Formula; Symmetry; Theory; Remark; Result; measured
Sc7SbSe5; Cmcm; r2SCAN+rVV10; the magnetic order is undecided; "maximum atomic magnetic moment μ_max 0.15 μB; magnetization 0.04 T; modulus of the electron spin polarization P(EF) 14 %; lowest energy among non-FM spin configurations, referenced to FM 1 meV per magnetic atom"; -
Co10GaB3; Fm-3m; r2SCAN meta-GGA; -; "maximum atomic magnetic moment μ_max 1.74 μB; magnetization 1.06 T; modulus of the electron spin polarization P(EF) 68 %; lowest energy among non-FM spin configurations, referenced to FM 62 meV per magnetic atom"; -
Rb16Fe15PdF48; Fmmm; r2SCAN+U; -; "maximum atomic magnetic moment μ_max 3.44 μB; magnetization 0.02 T"; -
Rh2Pt7; P-31m; r2SCAN meta-GGA; -; "maximum atomic magnetic moment μ_max 1.08 μB; magnetization 0.43 T; modulus of the electron spin polarization P(EF) 1 %; lowest energy among non-FM spin configurations, referenced to FM 14 meV per magnetic atom"; -
MnV2TeO7; P-1; r2SCAN meta-GGA; -; "maximum atomic magnetic moment μ_max 3.97 μB; magnetization 0.57 T; lowest energy among non-FM spin configurations, referenced to FM 1 meV per magnetic atom"; -
Hg8Cd7IrTe8Se8; P1; r2SCAN+rVV10; -; "maximum atomic magnetic moment μ_max 0.49 μB; magnetization 0.01 T"; -
Mn3InN; Pm-3m; DFT (PBEsol); -; "maximum atomic magnetic moment μ_max 1.35 μB; magnetization 0.00 T; modulus of the electron spin polarization P(EF) 0.00 %; lowest energy among non-FM spin configurations, referenced to FM -13 meV per magnetic atom"; saturation moment per atom = 0.618 μB (perovskite, ferromagnetic, per Mn atom)
PaV3O6; R3; HSE06 hybrid DFT; -; "maximum atomic magnetic moment μ_max 2.07 μB; magnetization 0.20 T; lowest energy among non-FM spin configurations, referenced to FM -41 meV per magnetic atom"; -
SrCo2(AsO4)2; I41cd; r2SCAN+U; -; "maximum atomic magnetic moment μ_max 2.61 μB; magnetization 0.00 T; lowest energy among non-FM spin configurations, referenced to FM -5 meV per magnetic atom"; -
Zn8RuTa7O28; P1; r2SCAN meta-GGA; the magnetic order is undecided; "maximum atomic magnetic moment μ_max 1.46 μB; magnetization 0.06 T; lowest energy among non-FM spin configurations, referenced to FM -1 meV per magnetic atom"; -
Gd3Pd5; Cmcm; DFT (PBEsol); the magnetic order is undecided; "maximum atomic magnetic moment μ_max 6.95 μB; magnetization 0.53 T; modulus of the electron spin polarization P(EF) 0.00 %; lowest energy among non-FM spin configurations, referenced to FM -7 meV per magnetic atom"; -
Fe2CoPdPt4; P4mm; r2SCAN meta-GGA; the magnetic order is undecided; "maximum atomic magnetic moment μ_max 3.30 μB; magnetization 1.05 T; modulus of the electron spin polarization P(EF) 54 %; lowest energy among non-FM spin configurations, referenced to FM 3 meV per magnetic atom"; -
Mn15Ni16Zn; Fm-3m; r2SCAN meta-GGA; -; "maximum atomic magnetic moment μ_max 3.76 μB; magnetization 2.13 T; modulus of the electron spin polarization P(EF) 34 %; lowest energy among non-FM spin configurations, referenced to FM 24 meV per magnetic atom"; -
Nb5V2; I4/mmm; r2SCAN meta-GGA; -; "maximum atomic magnetic moment μ_max 1.46 μB; magnetization 0.00 T; modulus of the electron spin polarization P(EF) 0.00 %; lowest energy among non-FM spin configurations, referenced to FM -50 meV per magnetic atom"; -
hcp Eu; P63/mmc; r2SCAN meta-GGA; -; "maximum atomic magnetic moment μ_max 7.36 μB; magnetization 0.00 T; modulus of the electron spin polarization P(EF) 0.00 %; lowest energy among non-FM spin configurations, referenced to FM -7 meV per magnetic atom"; Eu (Im-3m): ordered moment = 5.9 μB (for Eu, average atomic moment, neutron diffraction)
CePd3As2; C2/m; r2SCAN meta-GGA; the magnetic order is undecided; "maximum atomic magnetic moment μ_max 0.95 μB; magnetization 0.00 T; modulus of the electron spin polarization P(EF) 0.00 %"; -